Simulation summary

With evGW0@r2SCAN, we obtain for monoclinic ordered Cs0.5Li0.5O [C2/c, no. 15] (remark: doubtful: the step to a band edge, which was taken from another method's bands, may not hold here) a calculated band gap Eg of 5.10 eV.
Calculations on orthorhombic Sc4BiSe3 [Pmmm, no. 47] (uniaxial strain ε = -1.2% along [010]) with LDA yield a calculated band gap Eg of 0.00 eV.
With LDA, we obtain for Ti4CrN4 [I4/m] a calculated band gap Eg of 0.00 eV.
With HSEsol, we obtain for tetragonal InGa2AlAs4 [P-42m, no. 111] a calculated band gap Eg of 1.37 eV.
Calculations on SrYMg4Pt2 [Amm2] (-2% uniaxial strain along [100]) with HSE yield a calculated band gap Eg of 0.00 eV.
Calculations on monoclinic C6F4I2 [P21/c, no. 14] with DD-r2SCANH yield a calculated band gap Eg of 5.47 eV.
Calculations on TaTi3C2Ge2 [Pmm2] (+0.8% uniaxial strain along [001]) with GGA-PBEsol yield a calculated band gap Eg of 0.00 eV.
Calculations on triclinic SiGe3N4O2 [P1, no. 1] (+4.5% equibiaxial strain in (001)) with HLE17 yield a calculated band gap Eg of 2.92 eV.